Calculated properties

| Formula | Symmetry | Theory | Result |
|---|---|---|---|
| CuSnOF7 | C2/m | r2SCAN+rVV10 | cell volume per atom 13.8 Å^3/atom |
| cubic La$_2$Re$_2$O$_7$ | Fd$\bar{3}$m | DFT-r2SCAN | maximum atomic magnetic moment μ$_{max}$ 1.42 μB; J$_s$ 0.00 T; energy by which FM order is favored over the best competing order -111 meV per magnetic atom |
| PdHf2O5 | P212121 | DFT-r2SCAN | magnetic moment per atom 0.00 Bohr magnetons per atom |
| orthorhombic Mn$_5$ZnN$_2$ | Cmmm | DFT-r2SCAN | magnetic moment per atom 0.00 Bohr magnetons per atom |